Calculated properties

According to r2SCAN, a defect pair of B substituting for Ga and Mn substituting for Ga in Ga1 N1 (charge 0, C1 symmetry, local vibrational mode: the 8th highest of 9, in a phonon gap) (remark: its lab check passed, but had no case like this) has a ¹¹B→¹⁰B isotope shift of the harmonic frequency for the defect's B atom of 3.0 cm^-1 and an isotopic shift in harmonic frequency on replacing ¹⁴N with ¹⁵N at a site 1.62 Å from the defect's B of -4.3 cm^-1.
At the r2SCAN level, a defect pair of C substituting for O and Si substituting for Hf in Hf1 O2 in Pca21 (charge +1, at a 4-fold site of O, C1 symmetry, local vibrational mode: the 2nd highest of 4, mainly a stretch of O-Si) (remark: its lab check passed, but had no case like this) shows a ¹²C→¹³C isotope shift of the harmonic frequency for the defect's C atom of -1.0 cm^-1, a harmonic vibrational frequency shift on substituting ³⁰Si for the defect's ²⁸Si of -8.4 cm^-1 and a harmonic isotopic shift on replacing ¹⁶O with ¹⁸O at a site 1.66 Å from the defect's Si of -18.8 cm^-1.